Computed values

crystal & case & theory & remark & maximum Ti-I bond length within the adsorbate [Å] \\
\hline
TiI4 on H-covered, Si-terminated TiSi2(111) (C54 phase, H coverage 17.6 nm⁻²) & slab area 1.36 × 10⁻¹⁴ cm² per cell & rev-vdW-DF2 & the surface itself rearranges; it may split as it lands; the layer has a lower arrangement that the search missed; the search may have missed a lower arrangement of the layer; may include a further rebuilding of the surface & 2.58 \\